a 6-layer stack of WSe2 in AbA BcB CaC AbA BcB AbA stacking (sites lettered from the bottom, anions in capitals) was studied in optB86b-vdW (remark: not checked against measurements; sensitive to the choice of valence shells), where its interlayer gap d between layers 1 and 2 from the bottom, measured between facing atomic planes equals 3.197 Å, its interlayer gap d between layers 2 and 3 from the bottom, measured between facing atomic planes equals 3.198 Å, its interlayer gap d between layers 3 and 4 from the bottom, measured between facing atomic planes equals 3.199 Å, its interlayer gap d between layers 4 and 5 from the bottom, measured between facing atomic planes equals 3.198 Å and its interlayer gap d between layers 5 and 6 from the bottom, measured between facing atomic planes equals 3.197 Å.